DFT results

crystal, case, functional, remark, result
amorphous InGaZnO4 with a low mass density of 5.24 g cm⁻³, O atom (of those within 4 Å) whose 1s level changes most at an O vacancy holding one H (charge +1), r2SCAN meta-GGA, such values missed their lab check; a learned potential made the glass; some sites aren't minima in HSE06; some sites include a lasting rearrangement of the glass, "unsigned ¹⁷O QCC (C_Q), avg. of 24 sites 4.30 MHz; smallest absolute ¹⁷O quadrupole coupling constant C_Q among 24 sites 1.95 MHz; maximum absolute nuclear quadrupole coupling constant C_Q of oxygen-17 among 24 sites 6.66 MHz; variability (1 SD) in the magnitude of the ¹⁷O QCC (C_Q) across 24 sites 1.24 MHz; ¹⁷O NMR quadrupolar coupling magnitude abs(C_Q), averaged over the 5 sites with 1 O–Ga and 2 O–Zn bonds each 4.86 MHz; size of the quadrupole coupling C_Q of ¹⁷O (mean over the 6 sites where it's bonded to 1 In, 1 Ga and 1 Zn) 5.06 MHz"
a-In-Zn-O (cation ratio In:Zn = 1:1), hydroxyl's O at interstitial H (charge +1), r2SCAN meta-GGA, such values missed their lab check; a learned potential made the glass; some sites aren't minima in HSE06; most sites include a lasting rearrangement of the glass, "¹⁷O NMR quadrupolar coupling magnitude abs(C_Q), averaged over the 3 sites with 1 O–In and 2 O–Zn bonds each 5.65 MHz; size of the quadrupole coupling C_Q of ¹⁷O (mean over the 3 sites where it's bonded to 3 Zn) 3.80 MHz"